Task: estimate the rMS-RPBEl result for Cu3 Rh1 [Pmm2] (remark: doubtful).
Answer: avg. Fermi velocity v_F 3.646 10⁵ m/s